## single Ru atom adsorbed on a pseudomorphic Ni single layer on Ru(0001)
RPBE results
remark: the same calculation in r2SCAN+rVV10 missed its lab check on metal adatoms; the adatom is metastable, as it's lower once it enters or rearranges the surface; it's partly embedded in the top layer; the added element's arrangement is assumed
adatom adsorption energy, E_ads = E(slab+atom) − E(slab) − E(atom): -4.136 eV

## a single F adatom on Cu(100)
RPBE results
remark: not checked against measurements
adatom adsorption energy, E_ads = E(slab+atom) − E(slab) − E(atom): -3.769 eV

## a single Cu adatom on one layer of pseudomorphic Pt on W(110)
DFT (PBEsol) results
remark: the same calculation in r2SCAN+rVV10 missed its lab check on metal adatoms; the added element's arrangement is assumed
adatom adsorption energy, E_ads = E(slab+atom) − E(slab) − E(atom): -3.396 eV

## Ru monomer on Mo(110) with a quarter of the first-layer atoms replaced by Cr
r²SCAN+rVV10 results
remark: this method missed its lab check on metal adatoms; the added element's arrangement is assumed
adatom adsorption energy, E_ads = E(slab+atom) − E(slab) − E(atom): -6.135 eV